First-principles data

According to PBE0@PBE, MgCdTe2 (P3m1) has a computed Eg^dir of 2.773 eV.
According to PBEsol, SnIn2CuO6 (P-6m2) (biaxially strained by +1% in the (0001) plane, cell otherwise fixed) has a D(E) averaged from about 0.2 eV below to about 0.2 eV above EF of 0.245 states/eV per atom, a spin polarization near the Fermi level of 63.12 %, a maximum atom-resolved spin moment of 0.532 μB, a strain energy of 2.389 meV atom⁻¹ and an average of the two in-plane principal stresses (tension taken as positive) of 3.463 GPa.